r2SCAN predicts that NaSc₅Ti₂VN₉ in P3m1 has a volume of 11 Å³/atom.

r2SCAN+rVV10 predicts that CsScGeSe₄ in I4̄ has a density of 4.15 g/cm³, an energy above competing phases of 81 meV/atom and a cohesive energy of 4.00 eV/atom.

r2SCAN+rVV10 gives Sc₂Pd₅Bi₃ in Cm a volume of 20 Å³/atom.

HSE06 gives Mg₃(BO₃)(CO₃)(OH) in C2 a volume of 9 Å³/atom.

r2SCAN gives MoMnSi in Pnma a largest atomic moment of 2.89 μB, a magnetisation of 0.00 T, a size of the spin polarisation at Fermi level of 0.00 % and a lead of parallel spins over the best other order of -78.6 meV per magnetic atom.

r2SCAN+rVV10 gives MgCd₂As₂ in P4₂/nmc a density of 5.37 g/cm³, an energy above competing phases of 36 meV/atom and a cohesive energy of 2.45 eV/atom.

r2SCAN predicts that WCuSi2 in Cm has a volume of 13 Å³/atom.

r2SCAN gives Ti₂NbMo in Fm3̄m a formation energy of 0.1 eV/atom.

r2SCAN+rVV10 gives BiCuTiO₄ in P2₁ a magnetic moment of 0.0 μB/atom.

r2SCAN+rVV10 gives NaTl₂CuSiTe₄ in Ima2 a magnetic moment of 0.0 μB/atom.

r2SCAN+rVV10 gives Ag₂Bi₂O₃ in I4/mmm a formation energy of -0.4 eV/atom.

r2SCAN+D4 gives TeS₂ in P2/c a magnetic moment of 0.0 μB/atom.

derived from r2SCAN and from the RPA on the volume (on r2SCAN's orbitals) gives Cs2TeI4Cl2 in C2/m a shrinkage by the RPA of 6.0 %.

r2SCAN+U predicts that Cu₂GeO₄ in P4/nmm has a magnetic moment of 0.0 μB/atom.

r2SCAN predicts that BaZnPtTe₃ in P2₁/m has a density of 7.41 g/cm³, an energy above competing phases of 261 meV/atom and a cohesive energy of 3.45 eV/atom.

r2SCAN gives Ca2La3Ge5 in Cmcm a largest atomic moment of 0.09 μB, a magnetisation of 0.00 T, a size of the spin polarisation at Fermi level of 0.00 % and a lead of parallel spins over the best other order of -8 meV per magnetic atom.